| compound | space group | method | remark | S release energy relative to solid S [eV per S atom] |
|---|---|---|---|---|
| Sb2Si3S6 | P-1 | r²SCAN+rVV10 | the crystal is unstable | 1.09 |
| CsCuHfS3 | Pnma | r²SCAN | the crystal is unstable | 1.55 |